First-principles data

r²SCAN gives CaNbSbO₆ (space group No. 163) an electron effective mass for density of states calculations of 1.4 m_0, an effective conduction band density of states (300 K) of 4.2e+19 cm^-3, an energy difference between the first and second conduction bands of 0.00 eV, an effective mass of holes of 7.0 m_0, a hole density-of-states effective mass of 16 m_0 and a hole effective density of states (Nv) at room temperature of 1.6e+21 cm^-3.
r²SCAN predicts that LuAlCO (space group No. 186) has a number of electrons in occupied 2p states per C atom of 3.7, a DOS-weighted average of E − E_VBM over occupied C 2p states of -2.07 eV, a number of electrons in occupied 2p states per O atom of 5.0 and a DOS-weighted average of E − E_VBM over occupied O 2p states of -5.09 eV.
r²SCAN predicts that NaBe₂In₃F₈ (space group No. 164) has a NN Be–F separation of 1.55 Å, a NN Na–F separation of 2.36 Å and a NN In–F separation of 2.39 Å.
r²SCAN gives HfTa(AsO₄)₃ (space group No. 161) an avg. Bader vol. (Hf) of 9.8 Å^3, an avg. Bader vol. (Ta) of 9.0 Å^3, an avg. Bader vol. (As) of 7.7 Å^3 and an avg. Bader vol. (O) of 17.2 Å^3.
r2SCAN+rVV10 gives C₁₂H₁₆N₂O₄S₂ (space group No. 4) an energy above the hull (EAH) of 178 meV atom⁻¹, a crystal binding energy relative to isolated atoms of 4.66 eV per atom and a crystallographic density Dx of 1.53 g/cc.
r2SCAN+rVV10 predicts that KSnSbTe3 (space group P21/m) has a DOS-weighted average of E − E_VBM over occupied Sb 5s states of -8.81 eV, a number of electrons in occupied 5p states per Sb atom of 2.6, a number of electrons in occupied 5s states per Te atom of 1.8, a DOS-weighted average of E − E_VBM over occupied Te 5s states of -11.09 eV, a number of electrons in occupied 5p states per Te atom of 4.5 and a DOS-weighted average of E − E_VBM over occupied Te 5p states of -2.48 eV.
r2SCAN+U predicts that ZnCr₂GeO₆ (space group No. 146) has a depth of the opposite-spin VBM below the overall VBM of 1.05 eV and a spin splitting between the conduction band edges of 0.57 eV.
r2SCAN+rVV10 predicts that Rb₂NaAmI₆ (space group No. 166) has a magnetic moment per atom of 0.60 Bohr magnetons per atom.
r²SCAN predicts that KNiTc₂O₈ (space group No. 12) has a mean local plus induced spin moment per Ni atom of 1 μB.
r2SCAN+rVV10 gives RhSnTe₄ (space group No. 12) an absorption cross section per unit volume of a small sphere in water from 400 to 700 nm of 11 μm²/μm³ and an absorption cross section per unit volume of a small sphere in water from 700 to 1350 nm of 4.4 μm²/μm³.
r²SCAN gives Ca5Sn2As (space group I4/mcm) an avg. Bader vol. (Ca) of 17.0 Å^3, an avg. Bader vol. (Sn) of 46.8 Å^3 and an avg. Bader vol. (As) of 52.1 Å^3.
r2SCAN+rVV10 gives CaYbInSe₄ (space group No. 62) an energy above the hull (EAH) of 43 meV atom⁻¹, a crystal binding energy relative to isolated atoms of 4.12 eV per atom, a crystallographic density Dx of 5.30 g/cc and an E_form (SOC) of -1.571 eV per atom.
r²SCAN predicts that uranium tetraaluminide (space group No. 74) has a number of electrons in occupied 6d states per U atom of 3.3, a centre of gravity of the occupied U 6d states with respect to the Fermi energy of -2.71 eV, a number of electrons in occupied 5f states per U atom of 2.9, a centre of gravity of the occupied U 5f states with respect to the Fermi energy of -0.67 eV, a number of electrons in occupied 3p states per Al atom of 1.9 and a centre of gravity of the occupied Al 3p states with respect to the Fermi energy of -3.31 eV.
r2SCAN+U predicts that CsLiUCl₅ (space group No. 15) has an average Bader charge of Cs of 0.89 e, an average Bader charge of Li of 0.91 e, an average Bader charge of U of 2.15 e and an average Bader charge of Cl of -0.79 e.
r2SCAN shifted to the HSE06 gap gives AgZnF₃ (space group No. 127) a n(0) of 1.64, a high-frequency relative permittivity of 2.70, an optical constant n at 589 nm of 1.66, an optical birefringence (λ → ∞) of 0.001, a birefringence Δn at 589 nm of 0.001 and a Vd of 51.
r²SCAN predicts that SrMg6Ge2 (space group P4/mmm) has an average Bader charge of Sr of 1.38 e, an average Bader charge of Mg of 0.56 e and an average Bader charge of Ge of -2.38 e.